First-principles data

| Crystal | Space group | System | Method | Remark | Result |
|---|---|---|---|---|---|
| BiScO4 | Cmmm | (311) face, O-terminated, with O and BiSc beneath, from the bulk band edges | DFT-r2SCAN | - | electron affinity χ 5.68 eV |
| BaIrP | P213 | (110) face, Ba-terminated, with BaIrP beneath | DFT-r2SCAN | - | E_surf 0.96 J/m² |
| BaAgSeF | P4/nmm | substitutional La on the Ba site, at the defect's most favorable μ limit | r2SCAN with HSE06 band edges | further charges may be stable | defect formation energy at the valence band maximum (q = +1) -0.77 eV |
| SrLaZn10 | Pmmm | (001) face, SrZn-terminated, with Zn beneath | DFT-r2SCAN | - | E_vac − E_F 2.59 eV |
| CdSnP2 chalcopyrite | - | substitutional Fe on the Sn site | DFT-HSE06 | - | charge-state transition level (-1/-2) referenced to the VBM 1.06 eV; charge-state transition level (-1/-2) under the CBM 0.14 eV |
| diamond-cubic Ge | - | As on a lattice site next to Ga on a lattice site | DFT-HSE06 | shallow levels aren't counted | equilibrium charge state over the whole gap 0 e |
| HfSnSi2O7 | C2 | substitutional Nb on the Hf site | r2SCAN with HSE06 band edges | - | number of unpaired electrons (q = +1) 0.00; number of unpaired electrons (q = 0) 1; number of unpaired electrons (q = -1) 2; number of unpaired electrons (q = -3) 2 |
| zinc-blende GaAs | F-43m | substitutional N on the As site next to an As-site vacancy | DFT-HSE06 | N_As–v_As can rearrange into a lower defect | charge-state transition level (+3/+1) referenced to the VBM 0.08 eV; charge-state transition level (+3/+1) under the CBM 1.27 eV; charge-state transition level (+1/-1) referenced to the VBM 0.76 eV; charge-state transition level (+1/-1) under the CBM 0.59 eV |